Computed values

Compound, Space group, System, Functional, Average DOS within approximately ±0.2 eV of the Fermi level [states/eV per atom]
GaZn2Sc3, P4/mmm, "(110)-oriented surface, film thickness 9.3 Å", r2SCAN meta-GGA, 1.000